{"formula": "methylated amorphous SiO2 (a model of SiOCH), with 2.8 Si-CH3 and 1.4 OH per nm², carrying the product of O-H* + Ru(cymene)(chd) → O-Ru(cymene)(chd·H)*", "case": "H2 adsorbed, simulation cell cross-section 1.45 nm²", "xc": "transition-state theory on ωB97M-V//r2SCAN+rVV10", "remark": "not checked against measurements; one patch of a glass that a learned potential made; the slab may have a lower form", "Arrhenius activation energy of molecular desorption (250 °C) [eV]": 0.01, "log10 of the rate constant of molecular desorption in s⁻¹ (150 °C)": 12.8, "log10 of the rate constant of molecular desorption in s⁻¹ (250 °C)": 12.8, "log10 of the rate constant of molecular desorption in s⁻¹ (350 °C)": 12.8, "log10 of the rate constant of molecular desorption in s⁻¹ (450 °C)": 12.8}
{"formula": "amorphous HfO2 with 6.7 OH per nm², carrying the product of O-H* + RuO4 → O-RuO3(OH)*", "case": "H2 adsorbed, simulation cell cross-section 1.19 nm²", "xc": "transition-state theory on HSE06-D3(BJ)//r2SCAN+rVV10", "remark": "not checked against measurements; one patch of a glass that a learned potential made", "Arrhenius activation energy of molecular desorption (250 °C) [eV]": 0.06, "log10 of the rate constant of molecular desorption in s⁻¹ (150 °C)": 11.9, "log10 of the rate constant of molecular desorption in s⁻¹ (250 °C)": 12.1, "log10 of the rate constant of molecular desorption in s⁻¹ (350 °C)": 12.2, "log10 of the rate constant of molecular desorption in s⁻¹ (450 °C)": 12.2}
{"formula": "bare Mo(110)", "case": "bis(cyclopentadienyl)dihydridomolybdenum adsorbed on a full inhibitor layer of bis(dimethylamino)dimethylsilane (bound by SiMe2(NMe2)2 → SiC6H17N2* + ½ H2; 2.0 per nm²), 1.54 nm² cell", "xc": "transition-state theory on rev-vdW-DF2//r2SCAN+rVV10", "remark": "not checked against measurements; with estimated vibrations", "Arrhenius activation energy of molecular desorption (250 °C) [eV]": 0.51, "log10 of the rate constant of molecular desorption in s⁻¹ (150 °C)": 10.9, "log10 of the rate constant of molecular desorption in s⁻¹ (250 °C)": 12.1, "log10 of the rate constant of molecular desorption in s⁻¹ (350 °C)": 12.9}
{"formula": "non-crystalline Al2O3 with 7.2 surface OH groups per square nanometer", "case": "butanoic acid adsorbed, simulation cell cross-section 1.11 nm²", "xc": "transition-state theory on optB88-vdW//r2SCAN+rVV10", "remark": "not checked against measurements; one patch of a glass that a learned potential made; the slab has a lower form", "Arrhenius activation energy of molecular desorption (250 °C) [eV]": 1.50, "log10 of the rate constant of molecular desorption in s⁻¹ (150 °C)": 0.9, "log10 of the rate constant of molecular desorption in s⁻¹ (250 °C)": 4.3, "log10 of the rate constant of molecular desorption in s⁻¹ (350 °C)": 6.7, "log10 of the rate constant of molecular desorption in s⁻¹ (450 °C)": 8.3}
{"formula": "amorphous Si3N4 with 4.3 NH2 and 4.3 NH per nm²", "case": "dicarbonyl(methylcyclopentadienyl)(nitrosyl)molybdenum adsorbed on a full inhibitor layer of acetylacetone (enol) (bound by Hacac + NH2* → C5H7O2* + NH3; 3.4 per nm²), 1.16 nm² cell", "xc": "transition-state theory on r2SCAN+rVV10", "remark": "not checked against measurements; one patch of a glass that a learned potential made; the slab has a lower form; with estimated vibrations", "Arrhenius activation energy of molecular desorption (250 °C) [eV]": 0.53, "log10 of the prefactor of molecular desorption in s⁻¹ (250 °C)": 17.9, "log10 of the rate constant of molecular desorption in s⁻¹ (150 °C)": 11.5, "log10 of the rate constant of molecular desorption in s⁻¹ (250 °C)": 12.8}
{"formula": "clean (0001) surface of ruthenium", "case": "RuO4 adsorbed on a full inhibitor layer of acetic acid (bound by AcOH → C2H3O2* + ½ H2; 7.6 per nm²), less one molecule per cell,, simulation cell cross-section 1.57 nm²", "xc": "transition-state theory on optB88-vdW//r2SCAN+rVV10", "remark": "not checked against measurements; its electronic state is in doubt; with estimated vibrations", "Arrhenius activation energy of molecular desorption (250 °C) [eV]": 3.57, "log10 of the rate constant of molecular desorption in s⁻¹ (150 °C)": -24.8, "log10 of the rate constant of molecular desorption in s⁻¹ (250 °C)": -16.7, "log10 of the rate constant of molecular desorption in s⁻¹ (350 °C)": -11.2}
{"formula": "non-crystalline Ta2O5 with 4.7 surface OH groups per square nanometer", "case": "3-hexyne adsorbed, simulation cell cross-section 1.27 nm²", "xc": "transition-state theory on HSE06-D3(BJ)//r2SCAN+rVV10", "remark": "not checked against measurements; one patch of a glass that a learned potential made; the slab has a lower form", "Arrhenius activation energy of molecular desorption (250 °C) [eV]": 1.01, "log10 of the rate constant of molecular desorption in s⁻¹ (150 °C)": 5.0, "log10 of the rate constant of molecular desorption in s⁻¹ (250 °C)": 7.3, "log10 of the rate constant of molecular desorption in s⁻¹ (350 °C)": 8.9, "log10 of the rate constant of molecular desorption in s⁻¹ (450 °C)": 10.0}
{"formula": "TiN(111) capped by 1 ML O in the next-layer N positions, with one in three O bearing H", "case": "(cyclopentadienyl)trimethoxohafnium adsorbed, simulation cell cross-section 0.93 nm²", "xc": "transition-state theory on r2SCAN+rVV10", "remark": "not checked against measurements; crowded by its periodic images", "Arrhenius activation energy of molecular desorption (250 °C) [eV]": 1.64, "log10 of the prefactor of molecular desorption in s⁻¹ (250 °C)": 22.0, "log10 of the rate constant of molecular desorption in s⁻¹ (150 °C)": 2.5, "log10 of the rate constant of molecular desorption in s⁻¹ (250 °C)": 6.2, "log10 of the rate constant of molecular desorption in s⁻¹ (350 °C)": 8.8, "log10 of the rate constant of molecular desorption in s⁻¹ (450 °C)": 10.6}
{"formula": "clean (110) surface of tungsten", "case": "MoCl5 adsorbed on a full inhibitor layer of acetic acid (bound by AcOH → C2H3O2* + ½ H2; 7.4 per nm²), less one molecule per cell,, simulation cell cross-section 1.48 nm²", "xc": "transition-state theory on rev-vdW-DF2//r2SCAN+rVV10", "remark": "not checked against measurements; each molecule is taken to wait as the bound ion; the adsorbed precursor is ionized, so this holds only at about one per cell; with estimated vibrations", "Arrhenius activation energy of molecular desorption (400 °C) [eV]": 1.52, "log10 of the rate constant of molecular desorption in s⁻¹ (250 °C)": 2.1, "log10 of the rate constant of molecular desorption in s⁻¹ (400 °C)": 5.4, "log10 of the rate constant of molecular desorption in s⁻¹ (550 °C)": 7.5}
{"formula": "clean (0001) surface of cobalt", "case": "MoCl5 adsorbed on a full inhibitor layer of 3-hexyne (bound by hexyne → C6H9* + ½ H2; 3.4 per nm²), less one molecule per cell,, simulation cell cross-section 1.47 nm²", "xc": "transition-state theory on optB88-vdW//r2SCAN+rVV10", "remark": "not checked against measurements; with estimated vibrations", "Arrhenius activation energy of molecular desorption (400 °C) [eV]": 2.28, "log10 of the rate constant of molecular desorption in s⁻¹ (250 °C)": -4.1, "log10 of the rate constant of molecular desorption in s⁻¹ (400 °C)": 0.8, "log10 of the rate constant of molecular desorption in s⁻¹ (550 °C)": 3.9}
{"formula": "hydroxylated m-ZrO2(-111) with 4.5 × 10¹⁴ bridging OH/cm²", "case": "bis(ethylcyclopentadienyl)ruthenium adsorbed on a full inhibitor layer of trimethoxy(propyl)silane (bound by Si(nPr)(OMe)3 + H* → SiC5H13O2* + CH4O; 2.3 per nm²), less one molecule per cell,, simulation cell cross-section 1.33 nm²", "xc": "transition-state theory on r2SCAN+rVV10", "remark": "not checked against measurements; with estimated vibrations", "Arrhenius activation energy of molecular desorption (250 °C) [eV]": 1.08, "log10 of the prefactor of molecular desorption in s⁻¹ (250 °C)": 18.2, "log10 of the rate constant of molecular desorption in s⁻¹ (150 °C)": 5.3, "log10 of the rate constant of molecular desorption in s⁻¹ (250 °C)": 7.8, "log10 of the rate constant of molecular desorption in s⁻¹ (350 °C)": 9.5}
{"formula": "amorphous MoO3 with 4.1 OH per nm² (a model of molybdenum's native oxide)", "case": "tricarbonyl(trimethylenemethane)ruthenium adsorbed on a full inhibitor layer of acetic acid (bound by AcOH + OH* → C2H3O2* + H2O; 4.1 per nm²), 1.46 nm² cell", "xc": "transition-state theory on HSE06-D3(BJ)//r2SCAN+rVV10", "remark": "not checked against measurements; a structure isn't fully relaxed; one patch of a glass that a learned potential made; the reference layer relaxed to a lower form; with estimated vibrations", "Arrhenius activation energy of molecular desorption (250 °C) [eV]": 0.47, "log10 of the rate constant of molecular desorption in s⁻¹ (150 °C)": 11.9, "log10 of the rate constant of molecular desorption in s⁻¹ (250 °C)": 13.0}
{"formula": "AlN(0001) with 0.75 ML NH2 + 0.25 ML NH3 on the surface Al atoms", "case": "HfI4 adsorbed, simulation cell cross-section 1.00 nm²", "xc": "transition-state theory on rev-vdW-DF2//r2SCAN+rVV10", "remark": "not checked against measurements; the polar slab has an unscreened field", "Arrhenius activation energy of molecular desorption (250 °C) [eV]": 1.20, "log10 of the rate constant of molecular desorption in s⁻¹ (150 °C)": 5.1, "log10 of the rate constant of molecular desorption in s⁻¹ (250 °C)": 7.8, "log10 of the rate constant of molecular desorption in s⁻¹ (350 °C)": 9.7, "log10 of the rate constant of molecular desorption in s⁻¹ (450 °C)": 11.0}